Simulation summary

amorphous Ga-Zn oxide (Ga:Zn = 1:1), Zn atom (bonded to 4 O; 2.37 Å from the defect) at interstitial H (charge +1; as a hydroxyl; nearest metals Zn at 2.3 Å, Ga at 2.3 Å, Zn at 2.4 Å, Ga at 2.6 Å and Ga at 2.6 Å) by LAK on r2SCAN geometries (remark: such values missed their lab check; a learned potential made the glass) → C_Q (e²qQ/h) of ⁶⁷Zn 27.7 MHz
amorphous indium gallium zinc oxide with an atomic ratio of In:Ga:Zn = 1:1:2, Zn atom (bonded to 4 O; 3.20 Å from the defect) at an O vacancy (charge +2; the missing O was bonded to 1 Ga and 3 Zn; nearest metals Zn at 2.2 Å, Zn at 2.3 Å, Zn at 2.3 Å, Ga at 2.7 Å and Zn at 3.2 Å) by r2SCAN (remark: such values missed their lab check; a learned potential made the glass) → C_Q (e²qQ/h) of ⁶⁷Zn -26.2 MHz, quadrupolar asymmetry 0.45